Simulation summary

According to DD-RSH-CAM, a S_N center in wurtzite gallium nitride (remark: a further charge may be stable; this method missed its lab check) has a highest stable charge state of 1 e and a q_min (lowest stable charge state) of 0.00 e.

At the ωB97M-V/SMD//B3LYP-D4 with 12 explicit outer waters plus a DLPNO-CCSD(T) correction found without them level, the aqueous equilibrium [In(C3H2O4)(H2O)4]⁺ ⇌ [In(C3H2O4)(OH)(H2O)3] + H⁺ (ligand, in any protonation state: malonate) (remark: the same calculation in ωB97M-V/SMD missed its lab check; the method's mean absolute error on like measurements is 1.9 log units) shows a pKa value at 25 °C of 4.1.

According to ωB97M-V//ωB97X-D3(BJ), gaseous MoFCl5 (name: pentachlorofluoromolybdenum) (remark: not checked against measurements; far from the other functionals) has a vertical EA of 4.89 eV, an adiabatic electron affinity Eea of 5.16 eV and a negative-ion vertical detachment energy of 5.30 eV.

According to transition-state theory on PBE0-D3(BJ), the gas-phase reaction BMe2(OiPr) → BHMe2 + Me2CO (remark: not checked against measurements) has a log10[k∞(200 °C)/s⁻¹] of -9.4, a log10[k∞(300 °C)/s⁻¹] of -5.4 and a log10[k∞(400 °C)/s⁻¹] of -2.6.

According to ωB97M-V//PBE0-D3(BJ), the gas-phase reaction Si(CH2Ph)(OMe)3 → Si(OMe)3 + CH2Ph has a DH_298 (bond dissociation enthalpy) of 364.4 kJ/mol, a ΔG_rxn at 298 K and 1 bar of 307 kJ/mol, a ΔG_rxn at 500 K and 1 bar of 265 kJ/mol and a ΔG_rxn at 700 K and 1 bar of 224 kJ/mol.

At the r²SCAN with half a core hole level, an O atom (of a hydroxyl; neighbours Zn at 2.02 Å (which has 5 O), Zn at 2.19 Å (4 O), In at 2.21 Å (5 O); H at 0.978 Å; 0.98 Å from the defect) at interstitial H (charge +1; as a hydroxyl; nearest metals Zn at 2.3 Å, Ga at 2.5 Å, In at 2.7 Å, Zn at 2.8 Å and Ga at 3.0 Å) in amorphous mixed oxide of indium, gallium and zinc in the atomic proportions 1:2:1 (1 eV broadening, energies calibrated against the measured ZnO peak) (remark: not checked against measurements; a learned potential made the glass; includes a lasting rearrangement of the glass) shows an O K-edge XANES peak height (absolute cross section, peak 1 of 2) of 1.29 Mb and an O K-edge absorption cross section at the 2nd of 2 peaks of 0.56 Mb.

According to r²SCAN on HSE06 geometries, Cr on Si's site in diamond cubic Si (Fd-3m) (charge -1, spin 3/2, about C3v symmetry, nucleus: Si with 4 Si at 2.34 to 2.36 Å, 5.86 Å from the atom with the most spin, mean of 3 alike) has an atomic spin population (Voronoi partitioning) of 0.007 electrons.

According to harmonic transition-state theory on rev-vdW-DF2, the loss of one H atom from adsorbed CH₃CH to the Al/Rh-terminated RhAl(110) surface, leaving CH₃C* and H* (remark: this method missed its lab check on barriers) has a log10 of the forward rate constant in s⁻¹ at 200 °C of 8.4, a log10 of the forward rate constant in s⁻¹ at 300 °C of 9.3, a log10 of the forward rate constant in s⁻¹ at 400 °C of 9.9 and a log10 of the reverse rate coefficient in s⁻¹ per surface site at 300 °C, for unit coverages of the reacting species of 5.7.

At the RPBE on r²SCAN+rVV10 geometries level, one V atom on free-standing monolayer 1T-PtSe2 with one Se vacancy in the upper face (remark: not checked against measurements) shows an energy barrier for penetration through the sheet from above, measured from the landing site of 2.27 eV and an energy barrier for penetration through the sheet from below, measured from the landing site of 0.01 eV.

According to LDA on r²SCAN+rVV10 geometries, a short-circuited W(110)/Hf₀.₅Zr₀.₅O₂(001)/W(110) capacitor with a polar Pca2_1 film (bcc tungsten constrained to the film's in-plane cell, ordered alloy 8 cationic layers thick held at +1% biaxial strain, one domain, sharp interfaces, polarization defined against the cubic fluorite parent) (remark: the same calculation in r2SCAN+rVV10 missed its lab check; includes any change in the interface's bonding) has a change in electron Schottky barrier height on polarization reversal (P away from minus toward the electrode) of -0.26 eV.

According to r²SCAN+rVV10, MoCl5 adsorbed on a full inhibitor layer of (dimethylamino)trimethylsilane (bound by SiMe3(NMe2) + H* → SiC3H9* + C2H7N; 2.8 per nm²), less one molecule per cell, on a-SiO₂ with a surface OH coverage of 4.1 per nm² (supercell area of 1.45 nm²) (remark: one patch of a glass that a learned potential made; the slab has a lower form) has a shortest chlorine–silicon distance, from the molecule to the surface of 3.53 angstrom, a vertical position of the precursor's Mo atom relative to the topmost non-hydrogen atom of the unperturbed layer, positive above of 0.4 angstrom and a net Bader charge on the adsorbed molecule of 0.00 e.

According to DFT-r2SCAN, an In atom (with a share of the trapped electrons; neighbours O at 2.08, 2.11 and 2.13 Å; nearest metal Zn at 2.63 Å; 3.43 Å from the defect) at interstitial H (charge -1; as a hydroxyl; nearest metals Zn at 2.3 Å, Zn at 2.3 Å, Zn at 2.5 Å, In at 2.7 Å and In at 3.1 Å) in amorphous mixed oxide of indium, gallium and zinc in the atomic proportions 4:2:3 (remark: not checked against measurements; a learned potential made the glass; it may ionize in a larger cell; metals trap two of the electrons, and in HSE06 such forms are almost never as stable as charge +1; without the cell's charged background, about 0.2 eV higher per unit of positive charge; with the core hole its sign may differ) has an In 1s XPS binding energy shift (initial-state approximation) referenced to the mean of all In sites in the defect-free film of -0.25 eV and an initial-state ΔBE(In 1s) vs. the same atom without the defect of -0.03 eV.

At the transition-state theory on rev-vdW-DF2//r²SCAN+rVV10 level, the reaction O-H* + MoO2Br2 → O-MoO2Br* + HBr on amorphous Ta2O5 with 4.7 OH per nm² (1.27 nm² cell, gas at 10 Pa) (remark: this method missed its lab check on sticking probabilities; a lower path may exist; one patch of a glass that a learned potential made; the product isn't quite the equation's; the slab has a lower form; with estimated vibrations) shows a log10 of the reverse rate constant in s⁻¹ at 250 °C of 11.2.

At the LAK on r²SCAN geometries level, an O atom (bonded to 1 In and 3 Zn; 3.18 Å from the defect) at interstitial H (charge +1; as a hydroxyl; nearest metals Zn at 2.3 Å, Ga at 2.4 Å, Zn at 2.8 Å, In at 3.0 Å and Ga at 3.1 Å) in amorphous InGaZnO₄ (remark: such values missed their lab check; a learned potential made the glass; the structure isn't a minimum in HSE06; includes a lasting rearrangement of the glass) shows an oxygen-17 quadrupolar coupling C_Q of 1.55 MHz.

According to ωB97M-V//r²SCAN+rVV10, the reaction Mg* + 2 Cl* + DME(g) → Mg vacancy + MgCl2(DME)(g) (DME = 1,2-dimethoxyethane) at a top Mg atom (originally bonded to 5 Cl) on MgCl₂(101̄4) (cell area 1.56 nm²) (remark: not checked against measurements) has a ΔE_rxn per atom removed (overall reaction) of 1.51 eV.

At the RPBE + transition-state theory with r²SCAN vibrations level, the Zr adatom on the Si-terminated ZrSi(010) surface (CrB structure) (ideal bulk truncation, energetically most favorable termination) (remark: the same calculation in r2SCAN missed its lab check on pure metals' adatoms; uses lower magnetic states in which it wasn't relaxed) shows a log₁₀(D∥ / cm² s⁻¹) of the defect at 300 °C, parallel to [001] of -5.4, a log10 of the surface diffusion coefficient for mass transport times layer thickness, δD_s in cm³/s, at 100 °C along [001] for the stoichiometric crystal of -47.6, a log10 of the surface diffusion coefficient for mass transport times layer thickness, δD_s in cm³/s, at 300 °C along [001] for the stoichiometric crystal of -34.2 and a log10 of the surface diffusion coefficient for mass transport times layer thickness, δD_s in cm³/s, at 400 °C along [001] for the stoichiometric crystal of -30.5.

According to DFT-r2SCAN, an O atom (bonded to 3 In; 2.62 Å from the defect) at interstitial H (charge -1; as H on metal; nearest metals In at 1.9 Å, In at 2.1 Å, In at 2.9 Å, In at 3.2 Å and In at 3.7 Å) in amorphous mixed oxide of indium, gallium and zinc in the atomic proportions 3:1:1 (remark: not checked against measurements; a learned potential made the glass; usually not the lowest form at this charge; includes a lasting rearrangement of the glass; without the cell's charged background, about 0.2 eV higher per unit of positive charge; with the core hole its sign may differ) has an O 1s XPS binding energy shift (initial-state approximation) referenced to the mean of all O sites in the defect-free film of -0.47 eV and an initial-state ΔBE(O 1s) vs. the same atom without the defect of -0.35 eV.

According to harmonic transition-state theory on RPBE//rev-vdW-DF2, the conversion of adsorbed RuO(OH) and adsorbed hydrogen into adsorbed RuO and adsorbed H₂O on Ru(101̄5) has a log10 k_fwd (s⁻¹ per site, unit coverages) at 200 °C of -2.3, a log10 k_fwd (s⁻¹ per site, unit coverages) at 300 °C of 0.4, a log10 k_fwd (s⁻¹ per site, unit coverages) at 400 °C of 2.4 and a log10 of the reverse rate coefficient in s⁻¹ per surface site at 300 °C, for unit coverages of the reacting species of 2.4.

At the transition-state theory on PBE0-D3(BJ) level, the gas-phase reaction Ti(OiPr)4 + H2S → Ti(OiPr)3(SH) + iPrOH (remark: not checked against measurements; the saddle lies below the separated products; the barrier from the reactants' complex may be much higher) shows a log10 of the pseudo-first-order rate coefficient (s⁻¹) at 200 °C under 100 Pa of the co-reactant of -0.9, a log10 of the pseudo-first-order rate coefficient (s⁻¹) at 300 °C under 100 Pa of the co-reactant of -0.5 and a log10 of the pseudo-first-order rate coefficient (s⁻¹) at 400 °C under 100 Pa of the co-reactant of -0.1.

At the DFT (LDA) level, a rutile TiO₂ supercell (8 formula units) with 1 Al and 1 Ta substituting for Ti atoms (most stable structure found, P1 symmetry, monodomain (101) film epitaxially constrained to MoO₂, axes referred to ideal rutile, evaluated at fixed strain and 0 K) (remark: the same calculation in r2SCAN+rVV10 missed its lab check; for one orientation of the dopants; undoped rutile TiO2 comes out much too soft) shows an avg. static dielectric constant κ of 119, a static εr perpendicular to the film surface of 95.9, a static dielectric constant along a of 107, an εb(0) of 149 and a c-axis static dielectric constant of 102.

According to HSE06 on r²SCAN geometries (VASP), Se_P at the (111) intrinsic stacking fault in gallium phosphide (GaP) (F4̄3m) (charge state +1, relative to its bulk site on the lower-energy side of the polar fault) (remark: not checked against measurements; uncertain by about 0.005 eV from the potential step across the fault) has a segregation energy E_seg (negative if favourable) in locally hexagonal stacking, 0.4 Å from the fault centre on the anion-face side of -0.019 eV and a site energy at 2.8 Å from the fault center toward the cation face (hexagonal stacking) of -0.019 eV.

According to rev-vdW-DF2, the reaction Mo((CH3)3CN)2(N(CH3)2)(NH3)* → Mo((CH3)3CN)2(N(CH3)2)(NH2)* + H* on Mo/N-terminated β-Mo2N(001) (remark: this method missed its lab check; the program warned about an electronic state; only an estimate, as no saddle converged) has an Ea from the adsorbed reactant of 0.50 eV.

According to r²SCAN+rVV10, perovskite SrTiO3 with 5 Ca for Sr in 8 formula units (one quasi-random cell, stress-free, space group Pm) (remark: not checked against measurements) has a greatest distance of any O atom from its ideal site of 0.43 angstrom.

At the HSE06 on r²SCAN geometries level, a Zn atom (neighbours O at 1.91, 1.93 and 1.93 Å; nearest metal Zn at 2.95 Å; 1.92 Å from the defect) at an O vacancy (charge +1; the missing O was bonded to 4 Zn; nearest metals Zn at 1.7 Å, Zn at 1.9 Å, Zn at 2.1 Å, Zn at 2.5 Å and Zn at 3.4 Å) in a-GaZnO (Ga:Zn = 1:5) (remark: not checked against measurements; a learned potential made the glass; the isotropic part lacks core polarization; this form is never the stable one in HSE06) shows an isotropic ⁶⁷Zn hyperfine coupling constant of 32.4 MHz, a ⁶⁷Zn HFC tensor principal value of least magnitude of 28.0 MHz, an intermediate-magnitude principal component of the zinc-67 hyperfine interaction of 28.1 MHz and a principal ⁶⁷Zn hyperfine coupling constant of largest magnitude of 41.1 MHz.

At the rev-vdW-DF2 level, CH3CH(CH2)OH adsorbed on Rh(111) shows a net charge of the adsorbed species by Bader analysis of -0.08 e, a Δφ on adsorption at 1.01 nm² per adsorbate of -0.89 eV and a largest harmonic frequency of the adsorbed species of 3531 cm-1.

At the ωB97X-D3(BJ) level, the abstraction CrO₂Cl₂(g) + H(g) → CrO₂Cl(g) + HCl(g) shows a ΔS_rxn at 298 K and 1 bar of 62.4 J/(mol K) and a ZPE correction to ΔH_rxn of 9.8 kJ/mol.

According to HSE06-D3(BJ)//r²SCAN+rVV10, the reaction La* + 3 Cl* + 2 CO(g) → La vacancy + LaCl3(CO)2(g) at a top La atom (originally bonded to 8 Cl) on LaCl3(10-10) (1.96 nm² cell) (remark: not checked against measurements) has a ΔE_rxn per atom removed (overall reaction) of 4.18 eV.

According to rev-vdW-DF2//r²SCAN+rVV10, the reaction RuCp2 → C10H9Ru* + H* (by C-H scission; RuCp2 = bis(cyclopentadienyl)ruthenium) at a full inhibitor layer of butylphosphonic acid (bound by BuPO3H2 → PC4H10O3* + ½ H2; 5.4 per nm²) on bare Cu(111) (1.48 nm² cell) (remark: not checked against measurements; a surface atom is drawn up, over an unknown barrier; an inhibitor lifts off the surface, over an unknown barrier; from a constrained structure, not a true saddle; includes a rearrangement of the surface; the inhibitors move aside, over an unknown barrier) has an ETS − E(separated reactants) of 3.41 eV, an Ea from the adsorbed state of 3.80 eV and a change in transition-state energy due to the inhibitor (inhibited − uninhibited, most favorable site on each) of 2.94 eV.

According to harmonic transition-state theory on rev-vdW-DF2, the surface reaction H₂_ads → 2 H_ads at the Al/Ir-terminated (110) surface of IrAl (remark: this method missed its lab check on barriers; it probably has a faster way to split; the saddle is mainly another motion than the bond's breaking) has a log10 of the forward rate constant in s⁻¹ at 200 °C of 10.2, a log10 of the forward rate constant in s⁻¹ at 300 °C of 10.4, a log10 of the forward rate constant in s⁻¹ at 400 °C of 10.5, a log10 of the reverse rate coefficient in s⁻¹ per surface site at 300 °C, for unit coverages of the reacting species of 2.1 and a log₁₀ of the surface reaction probability per collision from the gas phase at 300 °C of -1.2.

According to DFT-r2SCAN, a Ga atom (bonded to 4 O; 2.67 Å from the defect) at interstitial H (charge -1; as H on metal; nearest metals Ga at 1.6 Å, Zn at 2.5 Å, Ga at 2.7 Å, In at 2.9 Å and In at 3.3 Å) in amorphous mixed oxide of indium, gallium and zinc in the atomic proportions 1:4:1 (remark: such values missed their lab check; a learned potential made the glass; usually not the lowest form at this charge) has a ⁷¹Ga quadrupole coupling C_Q (eQV_zz/h) of 21.3 MHz and an asymmetry ηQ of the quadrupole coupling tensor of 0.14.

At the optB88-vdW//r²SCAN+rVV10 level, the reaction [C2H3O2]* + Mo(PhEt)2 → [C2H3O2]Mo(PhEt)* + PhEt (Mo(PhEt)2 = bis(ethylbenzene)molybdenum) at a full inhibitor layer of acetic acid (bound by AcOH → C2H3O2* + ½ H2; 7.4 per nm²), less one molecule per cell, on clean (110) surface of tungsten (supercell area of 1.48 nm²) (remark: not checked against measurements) shows a net reaction energy with reactants and products at infinite separation of 2.13 eV.

At the B2GP-PLYP-D3(BJ)//ωB97X-D3(BJ) level, the gas-phase dissociation InCl3(NHMe2) → InCl3 + HNMe2 (remark: not checked against measurements) shows a bond dissociation energy at 0 K of 1.58 eV.